Simulation summary

YNbN2O (Pmc21), (010) surface, 18.5 Å film by HSE06 hybrid DFT -> EA 2.68 eV
tetragonal Zr$_4$NiGe (No. 97) by DFT-LDA -> near-Fermi-level density of states (DOS, window half-width ≈ 0.2 eV) 1.172 states/eV per atom
Sb4SeSTe4 (Pm) by PET-OMat-S+D3(BJ) (machine-learned potential) -> K$_0$ 36 GPa
Ca2MnSbO6 (C2/m), neutral O vacancy (3-fold site), 40-atom cell by r2SCAN meta-GGA (remark: not the ground state) -> net spin magnetization integrated over the cell 16 μB, highest spin moment of any atom 3.429 μB
rhombohedral Sn$_3$GeSi$_{10}$ (No. 160), V$_{\mathrm{Si}}^{0}$ defect (site 7 of 10), 42-atom cell, from the pure elements by r2SCAN meta-GGA (remark: doubtful: a label or description may not fit the structure that was computed) -> formation enthalpy 1.41 eV
tetragonal BiSbV$_2$O$_8$ (No. 82) by RS-DDH -> calculated bandgap 2.82 eV
trigonal Al$_2$Se$_3$ (No. 156), V$_{\mathrm{Se}}^{0}$ defect (site 2 of 3), 45-atom cell, Se-rich by r²SCAN+D3(BJ)-ATM -> formation enthalpy 3.85 eV
tetragonal CoPt$_2$Al (No. 123), Cd$_{\mathrm{Al}}$ defect, 1 in 8 by r2SCAN meta-GGA -> near-Fermi-level density of states (DOS, window half-width ≈ 0.4 eV) 0.442 states/eV per atom, spin polarization near the Fermi level -52.10 %, net spin magnetization integrated over the cell 16.58 μB, highest spin moment of any atom 2.038 μB
tetragonal Ta$_5$Pd(110) surface (No. 123), 9.3 Å film by HSE06 hybrid DFT (remark: doubtful: it includes the strain energy of another functional's geometry) -> surface energy σ 2.57 J m⁻²
tetragonal BaCu$_2$P$_2$ (No. 129) by DFT (PBEsol) -> K$_0$ 89 GPa
tetragonal MgScCo$_4$B$_4$ (No. 123), V$_{\mathrm{B}}^{0}$ defect (site 1 of 2), 40-atom cell, from the pure elements by DFT (PBEsol) -> formation enthalpy 2.15 eV
orthorhombic PbCd$_4$Te$_5$(100) surface (No. 44), 9.2 Å film by MS2 -> EA 3.62 eV